Computed values

1. hydrogenated amorphous silicon-carbon alloy (a-SiC:H) with 42 at.% H (model composition Si40C44H60), reaction Si-C + H2S → Si-SH + H-C of one molecule with one Si-C bond, at a 1.86 Å scissile bond chosen as representative, where the attacked silicon has 1 H and 3 C ligands and the leaving carbon binds 4 Si, its other bonds at 95°, 104° and 109° to this one: transition-state theory on r2SCAN+rVV10 (remark: not checked against measurements; the glass is a bond-switching model; no tunnelling or back reaction) decadic logarithm of the kinetic prefactor in s⁻¹ with the zero-point vibrational term at 900 °C 13.4